Compound & System & Method & Remark & Result \\
\hline
H/Si(100)-(2×1) (1 H per dimer atom) + HCl (0.8 nm⁻²) & recoil ejection of Cl from the surface, 5.014 eV primary knock-on atom Cl in the topmost position, 1 Cl–Si bond to the slab, directed along the normal toward vacuum, 1.18 nm² cell, 0 K, one simulation & r2SCAN molecular dynamics & - & rise of the Cl (at 10.17 fs) 0.51 Å; rise of the Cl (at 22.44 fs) 1.04 Å; rise of the Cl (at 35.64 fs) 1.51 Å; rise of the Cl (at 53.24 fs) 2.00 Å; rise of the Cl (at 77.44 fs) 2.54 Å \\
initially bare Ru(0001), then modified (added Cl: 11.9 per nm²) & recoil ejection of Cl from the surface, kick along the outward normal to the Cl atom, which has 1 Cl-Ru bond to the surface and is outermost, 0.76 nm² cell at 0 K, one trajectory after a recoil of 2.976 eV & r2SCAN molecular dynamics & - & rise of the Cl (at 14.65 fs) 0.56 Å; rise of the Cl (at 28.03 fs) 1.01 Å; rise of the Cl (at 47.21 fs) 1.54 Å; rise of the Cl (at 71.15 fs) 2.07 Å; rise of the Cl (at 97.94 fs) 2.56 Å \\
initially bare TiN(100), then modified (N replaced by 3 Cl: 1.4 per nm²) & recoil ejection of Cl from the surface, one trajectory with 4.784 eV imparted along the outward normal to Cl lying 0.95 Å below the uppermost atom and held to the surface by 4 Cl-Ti bonds, 0.71 nm² surface cell at 0 K & r2SCAN molecular dynamics & the fragment may still share charge with the slab where its flight was stopped & rise of the Cl (at 10.17 fs) 0.51 Å; rise of the Cl (at 21.81 fs) 1.05 Å; rise of the Cl (at 35.2 fs) 1.58 Å; rise of the Cl (at 48.24 fs) 2.02 Å; rise of the Cl (at 65.08 fs) 2.51 Å; rise of the Cl (at 87.53 fs) 3.06 Å \\
initially bare monoclinic HfO2(-111), then modified (added HCl: 3.1 per nm²) & recoil ejection of Cl from the surface, 6.016 eV primary knock-on atom Cl in the topmost position, 1 Cl–Hf bond to the slab, directed along the normal toward vacuum, 1.31 nm² cell, 0 K, one simulation & r2SCAN molecular dynamics & the fragment may still share charge with the slab where its flight was stopped & rise of the Cl (at 10.3 fs) 0.57 Å; rise of the Cl (at 19.3 fs) 1.04 Å; rise of the Cl (at 29.8 fs) 1.53 Å; rise of the Cl (at 41.8 fs) 2.04 Å; rise of the Cl (at 53.8 fs) 2.52 Å \\